cubic AlSn2TaO6 (Fm-3m, No. 225) by GGA-PBEsol -> ΔH_f -2.23 eV atom⁻¹
orthorhombic RuCoAl (Cmcm, No. 63) by WC -> net spin moment 0.62 μB/atom